r2SCAN run on BaRh6P4 in I4/mmm finished: heat of formation = -1.0 eV/atom